optB88-vdW//r²SCAN+rVV10 gives the reaction O-H* + SiHCl3 → O-SiHCl2* + HCl on amorphous SiO2 with 4.1 OH/nm² (1.45 nm² supercell) (remark: r2SCAN+rVV10 missed its lab check on barriers; one patch of a glass that a learned potential made; the reference surface relaxed to a lower form; the slab has a lower form) an apparent activation energy relative to the separated reactants of 0.10 eV.